Simulation summary

Q: What does r2SCAN meta-GGA give for Zn3WN4 in P-43m?
A: The G is 68 GPa and the Young's modulus is 178 GPa.